Calculated properties

| compound | symmetry | case | functional | remark | absorption onset (α = 1 μm⁻¹) [eV] |
|---|---|---|---|---|---|
| rhombohedral Cd$_{2}$SI$_{2}$ | #166 | - | r2SCAN+rVV10 with independent particles and r2SCAN+rVV10's gap, where absorption reaches 1 per μm | by direct transitions alone, 0.60 eV above the indirect gap | 2.13 |
| monoclinic AlSi$_{3}$As | #9 | - | r2SCAN+rVV10 with independent particles and r2SCAN+rVV10's gap, where absorption reaches 1 per μm | by direct transitions alone, 0.73 eV above the indirect gap | 1.49 |
| tetragonal KAgTe | #129 | - | r2SCAN+rVV10 with independent particles and r2SCAN+rVV10's gap, where absorption reaches 1 per μm | - | 1.36 |
| tetragonal Rb$_{2}$TeI$_{4}$Cl$_{2}$ | #139 | gap: HSE06, wavelength: 589, thickness: 500 | r2SCAN with independent particles and HSE06's gap, where absorption reaches 1 per μm | by direct transitions alone, 0.39 eV above the indirect gap | 2.45 |
| YAH (yttrium orthoaluminate) | - | - | an independent-particle absorption spectrum (r2SCAN, shifted to HSE06's gap) | by direct transitions alone, 0.56 eV above the indirect gap | 5.91 |
| α-lithium metaaluminate | #166 | - | an independent-particle absorption spectrum (r2SCAN, shifted to HSE06's gap) | by direct transitions alone, 0.11 eV above the indirect gap | 8.54 |
| rhombohedral InGa$_{3}$TeSe$_{3}$ | #160 | - | r2SCAN+rVV10 with independent particles and HSE06's gap, where absorption reaches 1 per μm | 0.30 eV above the gap | 1.75 |
| orthorhombic Cs$_{2}$CdGe$_{4}$ | #44 | gap: HSE06, wavelength: 1550, thickness: 500 | r2SCAN+rVV10 with independent particles and HSE06's gap, where absorption reaches 1 per μm | by direct transitions alone, 0.51 eV above the indirect gap | 2.18 |
| Na3NbS4 | I-42m | - | r2SCAN with independent particles and HSE06's gap, where absorption reaches 1 per μm | by direct transitions alone, 0.26 eV above the indirect gap | 3.64 |
| orthorhombic BC$_{2}$N | #38 | - | r2SCAN+rVV10 with independent particles and HSE06's gap, where absorption reaches 1 per μm | by direct transitions alone, 0.27 eV above the indirect gap | 1.82 |
| CuPt-ordered In$_{0.5}$Ga$_{0.5}$P | #160 | - | r2SCAN with independent particles and HSE06's gap, where absorption reaches 1 per μm | - | 1.65 |
| orthorhombic dicesium disulfide (Cs$_{2}$S$_{2}$) | #71 | - | r2SCAN+rVV10 with independent particles and HSE06's gap, where absorption reaches 1 per μm | by direct transitions alone, 0.44 eV above the indirect gap | 3.14 |